compound; space group; system; theory; Seebeck coefficient at 300 K (doping 1e+18 per cm³) [μV/K]; Seebeck coefficient at 300 K (doping 1e+19 per cm³) [μV/K]; Seebeck coefficient at 300 K (doping 1e+20 per cm³) [μV/K]; Seebeck coefficient at 300 K (doping 1e+21 per cm³) [μV/K]
SiO2; I-42d; holes; r²SCAN + spin-orbit coupling; 736; 538; 342; 166